{"compound": "MgZnGa", "space_group": "C2/m", "method": "r2SCAN+SOC", "electronic DOS in a window of about ±0.2 eV centered on the Fermi energy [states/eV per atom]": 0.272}
{"compound": "ScHfIrPd", "space_group": "F-43m", "system": "(110) slab, 9.2 Å slab", "method": "MVS", "remark": "doubtful", "electronic DOS in a window of about ±0.2 eV centered on the Fermi energy [states/eV per atom]": 0.553}
{"compound": "VRh5", "system": "thin (010)-oriented layer, approximately 11 Å thick, with Pd on the outermost Rh sites", "method": "DFT-HSE06", "electronic DOS in a window of about ±0.2 eV centered on the Fermi energy [states/eV per atom]": 0.692}
{"compound": "Si5CGe4", "space_group": "Cm", "system": "(010) slab, 5.6 Å slab", "method": "DFT-HSE06", "electronic DOS in a window of about ±0.2 eV centered on the Fermi energy [states/eV per atom]": 0.157}
{"compound": "Ag3Te", "space_group": "P6_3/mmc", "system": "(0001) slab, 9.5 Å slab", "method": "AM05", "electronic DOS in a window of about ±0.2 eV centered on the Fermi energy [states/eV per atom]": 0.238}
{"compound": "Sc2CuSe", "space_group": "Cmcm", "system": "(110) surface, 10.8 Å film", "method": "rVV10", "electronic DOS in a window of about ±0.2 eV centered on the Fermi energy [states/eV per atom]": 0.869}
{"compound": "Y4ScSe4", "space_group": "I4/m", "system": "(110) slab, 12.3 Å slab", "method": "DFT-PBEsol", "electronic DOS in a window of about ±0.2 eV centered on the Fermi energy [states/eV per atom]": 0.810}
{"compound": "PdNb2Te6", "space_group": "C2/m", "method": "mTASK", "electronic DOS in a window of about ±0.2 eV centered on the Fermi energy [states/eV per atom]": 0.237}
{"compound": "ZrTi2In5", "space_group": "I4/mmm", "system": "(100) surface, 6.4 Å film", "method": "DFT-PBEsol", "electronic DOS in a window of about ±0.2 eV centered on the Fermi energy [states/eV per atom]": 1.051}
{"compound": "Mg4La5Al", "space_group": "P4/mmm", "method": "DFT-PBEsol", "electronic DOS in a window of about ±0.2 eV centered on the Fermi energy [states/eV per atom]": 0.993, "Hill shear modulus [GPa]": 21.15, "Young's modulus (Voigt–Reuss–Hill average) [GPa]": 53.61, "elastic modulus C11 [GPa]": 49.06, "elastic modulus C12 [GPa]": 33.97, "elastic modulus C13 [GPa]": 32.58}
{"compound": "TaSeTe", "space_group": "P3m1", "system": "2D sheet, 1-layer-thick film", "method": "TM", "electronic DOS in a window of about ±0.2 eV centered on the Fermi energy [states/eV per atom]": 0.721}
{"compound": "Ti6TaIn5", "space_group": "Cmmm", "system": "(010) surface, 13.1 Å film", "method": "OFR2", "electronic DOS in a window of about ±0.2 eV centered on the Fermi energy [states/eV per atom]": 1.123}